| crystal | space group | case | theory | binding energy from the valence band top [eV] | binding energy shift [eV] | initial state part of the shift [eV] | screening part of the shift [eV] |
|---|---|---|---|---|---|---|---|
| β-MoSi2 | P6222 | Si 2p core level, reference: silicon, in space group 227 | DFT-r2SCAN | 100.11 | 1.32 | 1.47 | -0.16 |